PdHg(001) in P213, 5.2 Å thick
functional: HSE06
computed band gap: 0.00 eV

Sc2InF7 in Cmmm
functional: PBEsol
computed widest gap near the Fermi level: 3.477 eV
computed gap between filled and empty levels: 3.477 eV